Computed values

hydrogen interstitial (H_i) in a-In-Sn-Zn-O with In:Sn:Zn = 3:1:2
functional: r2SCAN meta-GGA
remark: a learned potential made the glass; not checked against measurements; some of its traps are shallow in r2SCAN, and may ionise in a larger cell
standard deviation over sites of the energy as a hydroxyl beside two trapped electrons less that as a hydride (charge -1): 0.32 eV

interstitial H in amorphous In-Mg oxide (In:Mg = 5:1)
functional: HSE06 hybrid DFT
remark: a learned potential made the glass; not checked against measurements; some of its traps are shallow in r2SCAN, and may ionise in a larger cell
standard deviation over sites of the energy as a hydroxyl beside two trapped electrons less that as a hydride (charge -1): 0.49 eV